{"formula": "GaInAg2Au8", "sg": "C2/m, monoclinic", "case": "ordered C2/m structure", "xc": "SOGGA11", "calculated Eg [eV]": 0.00}
{"formula": "Sr2SiCN4", "sg": "C2/m, monoclinic", "case": "(001) in-plane biaxial strain of -1.6%", "xc": "WC", "calculated Eg [eV]": 1.26}
{"formula": "In4Al3P5Bi2", "sg": "R3m, rhombohedral", "case": "fixed In4Ga3P5Bi2 cell", "xc": "DFT-r2SCAN", "calculated Eg [eV]": 0.00}
{"formula": "VSe2", "sg": "R3m, rhombohedral", "xc": "HSE06+D3(BJ)", "calculated Eg [eV]": 0.00}
{"formula": "ScP", "sg": "P-6m2, hexagonal", "case": "-1.5% uniaxial strain parallel to [11-20]", "xc": "DFT-HSE06", "calculated Eg [eV]": 0.00, "experimental value": "unstrained ScP (Fm-3m): band gap 1.1 eV (p to d gap)"}
{"formula": "NaIn3P2Te2", "sg": "P-4m2", "xc": "DFT-PBEsol", "calculated Eg [eV]": 0.31}
{"formula": "Ba5As2OSe", "sg": "P4/mmm, tetragonal", "xc": "WC", "calculated Eg [eV]": 0.54}
{"formula": "PdNiSr2Se4", "sg": "C2/m, monoclinic", "xc": "GW (G₀W₀@r²SCAN)", "calculated Eg [eV]": 0.41}
{"formula": "LiCd2InSe4", "sg": "I-42m", "xc": "evGW@r²SCAN", "calculated Eg [eV]": 2.51}
{"formula": "LaBaNS", "sg": "Pca21, orthorhombic", "xc": "CAM-B3LYP", "calculated Eg [eV]": 5.13}
{"formula": "IrSbP", "sg": "P21/c, monoclinic", "case": "+1.6% biaxial (001) strain at constant perpendicular cell length", "xc": "DFT-HSE06", "calculated Eg [eV]": 1.43}
{"formula": "CaSrPb2S4", "sg": "P2/m, monoclinic", "xc": "DFT-PBEsol", "calculated Eg [eV]": 1.58}